First-principles data

Formula; Space group; Case; Method; Remark; Result
Cs3Cl2Br; P-3m1, No. 164; -; r²SCAN; -; cell volume per atom 44.9 Å³ per atom
Sr3Ni4Ge4; I-43m; neutral Sr vacancy, 33-atom cell, from the pure elements; HSE; doubtful: it includes the strain energy of another functional's geometry; defect formation energy 2.06 eV